Calculated properties

| formula | symmetry | case | theory | remark | result |
|---|---|---|---|---|---|
| Ag4Al3 | - | (100) film, about 11 Å thick ({211} on the underlying cubic axes), with Hg for the outermost Ag | DFT-PBEsol | doubtful | density of states N(E) averaged over approximately EF ± 0.2 eV 0.292 states/eV per atom |
| monoclinic VAu | P21/m, no. 11 | (010) slab, 5.5 Å film | WC | - | density of states N(E) averaged over approximately EF ± 0.2 eV 0.862 states/eV per atom |
| trigonal Ca2NiC2 | P-3m1, no. 164 | (010) slab, 6.6 Å film | DFT-PBEsol | - | density of states N(E) averaged over approximately EF ± 0.2 eV 0.452 states/eV per atom |
| CaRhN | P4/mmm | (110) surface, 7.5 Å film | BLYP | - | density of states N(E) averaged over approximately EF ± 0.2 eV 0.426 states/eV per atom |
| VCo2NiSi5 | P3m1 | (11-20) surface, 3.8 Å film | DFT-r2SCAN | - | density of states N(E) averaged over approximately EF ± 0.2 eV 0.600 states/eV per atom |
| hexagonal VPdS2 | P-6m2, no. 187 | - | DFT-HSE06 | - | density of states N(E) averaged over approximately EF ± 0.2 eV 0.340 states/eV per atom; ⟨vF⟩ 4.462 10⁵ m/s |
| CaZn2Al2 | - | thin (100)-oriented layer, about 8 Å thick, with Si for the outermost Al | DFT-HSE06 | doubtful | density of states N(E) averaged over approximately EF ± 0.2 eV 0.276 states/eV per atom |
| rhombohedral Ti4C3O | R-3m, no. 166 | (11-20) slab, 7.6 Å film | DFT (LDA) | - | density of states N(E) averaged over approximately EF ± 0.2 eV 0.379 states/eV per atom |
| tetragonal Sc4NbCo5 | P4/mmm, no. 123 | (110) slab, 8.7 Å film | DFT-HSE06 | - | density of states N(E) averaged over approximately EF ± 0.2 eV 0.435 states/eV per atom; spin polarization around the Fermi energy -13.29 %; maximum atom-resolved spin moment 1.717 μ_B |
| monoclinic Sc2Ta3C4 | C2/m, no. 12 | (001) slab, 20.6 Å film | DFT-PBEsol | - | density of states N(E) averaged over approximately EF ± 0.2 eV 0.330 states/eV per atom |
| α-uranium disilicide | - | - | optB86b-vdW | - | density of states N(E) averaged over approximately EF ± 0.2 eV 1.770 states/eV per atom |
| monoclinic Nb2WMo8 | C2/m, no. 12 | (110) slab, 9.3 Å film | DFT-PBEsol | - | density of states N(E) averaged over approximately EF ± 0.2 eV 0.889 states/eV per atom |
| tetragonal Au5Ag4 | I4/mmm, no. 139 | (100) slab, 4.3 Å film | r2SCAN+D4 | doubtful | density of states N(E) averaged over approximately EF ± 0.2 eV 0.218 states/eV per atom |
| Sc4HfAl2 | R-3m | (0001) surface, 7.3 Å film | LDA (VWN) | - | density of states N(E) averaged over approximately EF ± 0.2 eV 1.726 states/eV per atom |
| orthorhombic MoRhP | Pnma, no. 62 | (010) slab, 5.8 Å film | DFT-PBEsol | - | density of states N(E) averaged over approximately EF ± 0.2 eV 0.762 states/eV per atom |
| tetragonal scandium monogermanide | I41/amd, no. 141 | (001) slab, 10.0 Å film | DFT-HSE06 | - | density of states N(E) averaged over approximately EF ± 0.2 eV 0.609 states/eV per atom |
| Pt2Al3 | - | thin (11-20)-oriented layer, about 8 Å thick | DFT-HSE06 | - | density of states N(E) averaged over approximately EF ± 0.2 eV 0.201 states/eV per atom |
| trigonal Co2Pt3Ni | P-3m1, no. 164 | (0001) slab, 6.4 Å film | r2SCAN+rVV10 | doubtful | density of states N(E) averaged over approximately EF ± 0.2 eV 0.869 states/eV per atom; spin polarization around the Fermi energy -66.73 % |
| TiWCu | - | thin (100)-oriented layer, about 8 Å thick (on the ordered crystal's own axes) | DFT-HSE06 | - | density of states N(E) averaged over approximately EF ± 0.2 eV 0.681 states/eV per atom |
| PtTe5 | P2/m | (100) surface, 15.3 Å film | DFT-r2SCAN | doubtful | density of states N(E) averaged over approximately EF ± 0.2 eV 0.472 states/eV per atom |
| tetragonal YZnGa3 | I4mm, no. 107 | (100) slab, 6.2 Å film | DFT (LDA) | doubtful | density of states N(E) averaged over approximately EF ± 0.2 eV 0.600 states/eV per atom |
| tetragonal Sc2Zn2Al | P4/mbm, no. 127 | - | DFT-PBEsol | doubtful | density of states N(E) averaged over approximately EF ± 0.2 eV 0.633 states/eV per atom |
| cubic copper germanide | Pm-3m, no. 221 | - | optPBE-vdW | - | density of states N(E) averaged over approximately EF ± 0.2 eV 0.318 states/eV per atom; ⟨vF⟩ 9.879 10⁵ m/s |
| tetragonal Ti2MoAu | P4/mmm, no. 123 | (110) slab, 11.3 Å film | WC | - | density of states N(E) averaged over approximately EF ± 0.2 eV 0.939 states/eV per atom |
| orthorhombic Ba5ZnIn2 | Pbam, no. 55 | (010) slab, 7.1 Å film | r2SCAN+SOC | - | density of states N(E) averaged over approximately EF ± 0.2 eV 0.824 states/eV per atom |
| tetragonal IrRh2Pt | P4/mmm, no. 123 | (110) slab, 3.8 Å film | DFT-r2SCAN | - | density of states N(E) averaged over approximately EF ± 0.2 eV 1.856 states/eV per atom |
| tetragonal Ti2NiAu | P4mm, no. 99 | (110) slab, 6.7 Å film | HISS | - | density of states N(E) averaged over approximately EF ± 0.2 eV 0.483 states/eV per atom |
| tetragonal MgY2Se3 | I4/mmm, no. 139 | (100) slab, 7.9 Å film | DFT-HSE06 | - | density of states N(E) averaged over approximately EF ± 0.2 eV 0.323 states/eV per atom |
| orthorhombic TiTaMo2 | Cmcm, no. 63 | (001) slab, 6.7 Å film | DFT-r2SCAN | - | density of states N(E) averaged over approximately EF ± 0.2 eV 0.977 states/eV per atom |
| MnCr2TaO8 | Cmmm | (100) surface, 9.5 Å film | DFT (LDA) | not the ground state | density of states N(E) averaged over approximately EF ± 0.2 eV 0.473 states/eV per atom; spin polarization around the Fermi energy 82.16 %; maximum atom-resolved spin moment 3.611 μ_B |
| hexagonal Y3FeAl3Sn2 | P-62m, no. 189 | (10-10) slab, 18.6 Å film | HSEsol | - | density of states N(E) averaged over approximately EF ± 0.2 eV 0.246 states/eV per atom |
| tetragonal Fe8Si | I4/mmm, no. 139 | (101) slab, 9.3 Å film | DFT-PBEsol | - | density of states N(E) averaged over approximately EF ± 0.2 eV 1.027 states/eV per atom; spin polarization around the Fermi energy -22.65 %; maximum atom-resolved spin moment 2.706 μ_B |